Computed values

1. triclinic MgIn30TcSe40S8 in P1: r2SCAN+rVV10 density ρ 5.81 g cm⁻³, energy relative to competing phases 86 meV per atom, crystal binding energy relative to isolated atoms 3.38 eV/atom
2. tetragonal MgB2S4 in P42/m: r2SCAN+rVV10 density ρ 1.80 g cm⁻³, energy relative to competing phases 141 meV per atom, crystal binding energy relative to isolated atoms 4.49 eV/atom